Simulation summary

Mg2BN2Br [C2/c], under 4 GPa | HSE06+BSE | real part of the complex refractive index at 589 nm with excitonic effects: 2.098